DFT results

CaPt3Al2 (P6/mmm) was studied in r²SCAN+SOC, where its DOS within ~0.4 eV of EF equals 0.280 states/eV per atom. As measured, undoped InS (orthorhombic, Pnnm) has a band gap of 2.07 eV (4.2 K). A Rh-for-In substitution (Rh_In) in InS (Pnnm) (1 in 16) was studied in hybrid DFT (HSE06), where its computed largest energy gap near the Fermi level equals 1.773 eV and its computed energy separation between the highest filled and lowest empty states equals 1.773 eV.